First-principles data

glassy InGaZnO<sub>4</sub>, O atom (neighbours Ga at 1.82 Å (which has 4 O), Zn at 1.91 Å (4 O), In at 2.27 Å (6 O); 1.47 Å from the defect) at an O vacancy (charge +2; the missing O was bonded to 1 In and 2 Ga; nearest metals Ga at 1.9 Å, Ga at 2.2 Å, In at 2.3 Å, Zn at 2.8 Å and Zn at 2.9 Å), 1 eV broadening, energy scale calibrated to ZnO's measured peak
functional: r²SCAN with a full core hole
remark: not checked against measurements; a learned potential made the glass
cross section at the 1st of 3 maxima in the O K-edge NEXAFS spectrum: 0.99 Mb
cross section at the 2nd of 3 maxima in the O K-edge NEXAFS: 0.82 Mb
oxygen K-edge X-ray absorption cross section at peak 3 of 3: 0.50 Mb